Computed values

PBE gives the (010) surface of LaLuO3 (lanthanum lutetium oxide) (space group P2_1/m, #11) (7.5 Å film) (remark: doubtful: the cells may differ in a second way, such as a distortion that only some of them made, so their differences needn't come from the stated change) a surface energy of 0.93 J/m2.

PBE gives Ni3Pt5GeSi3 (space group Pm) a density of 12.69 g/cm³, a mean distance to the nearest neighbour of 2.365 Å, a lattice constant a of 6.260 Å, a lattice constant b of 3.636 Å, a lattice constant c of 7.525 Å and a β of the conventional cell of 90.76 °.

PBEsol gives Ga2AlAs2Sb (space group Imm2) a lattice constant a of 4.124 Å, a lattice constant b of 4.126 Å, a lattice constant c of 17.44 Å, a density of 4.901 g/cm³, a mean distance to the nearest neighbour of 2.500 Å and a shortest distance between two atoms of 2.479 Å.

PBEsol gives ordered Sc0.5In0.5N (space group P3m1, #156) a bulk modulus of 113 GPa.

PBEsol predicts that Fe2Co5 (space group C2/m) has an energy of formation of 0.04 eV/atom.

PET-MAD-S 1.6 (machine-learned potential) predicts that the (10-10) surface of cadmoselite (cadmium selenide) (15.2 Å film) has a surface energy of 0.32 J/m2.

PW91 gives a (0001) film of Fe3Sn (about 8 Å thick, with Ge for the outermost Sn) a work function of 4.59 eV.

PBE gives thortveitite-type Mg2As2O7 (space group C2/m) a shortest distance between two atoms of 1.693 Å.

HSEsol predicts that ordered Sn0.2Si0.8C (space group P3m1, #156) has a theoretical widest gap near the Fermi level of 1.665 eV and a theoretical gap between filled and empty levels of 1.665 eV.

LDA predicts that the (100) surface of ZrO2 (zirconia) (space group Pca2_1, #29) (7.8 Å film) has a surface energy of 1.64 J/m2. In experiments on ZrO2 (amorphous), the mean surface energy is 0.5 J/m² (surface in air, drop solution calorimetry).

MACE-MPA-0 (machine-learned potential) predicts that La4HfZr2O12 (space group R-3, #148) has an energy of formation of -3.62 eV/atom.

PBE predicts that a (010)-oriented ordered Ta0.5Nb0.5Al3 surface (space group C2/m, #12) (5.8 Å film) has a density of states within about 0.2 eV of the Fermi level of 0.662 states/eV per atom.